First-principles data

| Compound | Symmetry | Case | Theory | Remark | Result |
|---|---|---|---|---|---|
| Mg$_3$MnTe$_4$ | P$\bar{4}$m2, #115 | at T = 300 K | r2SCAN+rVV10 | - | κ$_L$ along a in a single 100 nm grain 4.7 W/m·K; single-grain lattice thermal conductivity κ$_l$ (b axis, 100 nm grain) 4.7 W/m·K; c-axis κ$_{ph}$ within one 100 nm crystallite 3.8 W/m·K |
| Pr(HF)(BF$_4$)$_2$F | P2$_1$/m, #11 | - | r²SCAN | - | hole polaron coupling constant (Froehlich alpha) 18.2; averaged LO-phonon energy E$_{LO}$ 50 meV |
| La$_4$N$_2$Te$_2$Se | C2/m, #12 | at T = 300 K | r2SCAN+rVV10 | - | a-axis phonon thermal conductivity κ$_{ph}$ 2.2 W/m·K; lattice thermal conductivity along the b axis 4.5 W/m·K; κ$_{ph}$ ∥ c 1.8 W/m·K |
| ScRuSbO$_6$ | P4$_2$nm, #102 | - | r²SCAN | without LO-TO splitting | ω$_{max}$(Γ) 769 1/cm |
| aluminum tantalate (AlTaO$_4$) | I4$_1$/a, #88 | at T = 300 K | r²SCAN | - | κ$_L$ along a in a single 100 nm grain 6.2 W/m·K; single-grain lattice thermal conductivity κ$_l$ (b axis, 100 nm grain) 6.2 W/m·K; c-axis κ$_{ph}$ within one 100 nm crystallite 5.7 W/m·K |
| B$_8$O | Cm, #8 | - | r²SCAN | - | highest polar longitudinal optical phonon frequency 1172 1/cm |
| lithium manganese hydroxysulfate (LiMn(SO$_4$)(OH)) | P2$_1$/c, #14 | - | r2SCAN+U | - | rms displacement u$_{rms}$ of O along [100] at T = 298 K 0.107 Å; O rms displacement from equilibrium along b, ⟨u_b²⟩^(1/2), at 298 K 0.107 Å; rms displacement of O along c at 298 K 0.111 Å |
| La2MnAgAs2O2 | P-4m2 | - | r²SCAN | - | magnetization M 0.50 Bohr magnetons per atom |
| NaH2AsO4·H2O | P21/m | - | r2SCAN+rVV10 | - | maximum phonon wavenumber 3559 1/cm; zone-center wavenumber ν$_{LO}$ of the highest longitudinal mode 3559 1/cm; mean phonon frequency 842 1/cm; Debye temperature Θ$_D$ based on the mean phonon frequency ⟨ω⟩ 1615 K; largest gap in the vibrational density of states (VDOS) 1036 1/cm; phonon zero-point energy E$_{ZP}$ 156.5 meV/atom |
| Ba2CrTaO6 | Fm-3m | at 600 K | r2SCAN+U | - | 50% thermal conductivity accumulation frequency 79 1/cm; 90% thermal conductivity accumulation frequency 305 1/cm |
| Na$_2$Ti$_3$Cl$_8$ | C2/m, #12 | - | r2SCAN+U | - | Na-projected ⟨ω$_{ph}$⟩ 140 1/cm; Ti-projected ⟨ω$_{ph}$⟩ 191 1/cm; Cl-projected ⟨ω$_{ph}$⟩ 168 1/cm |
| Fe$_{15}$Ir | Pm$\bar{3}$m, #221 | - | r²SCAN | without LO-TO splitting | ω$_{max}$(Γ) 306 1/cm |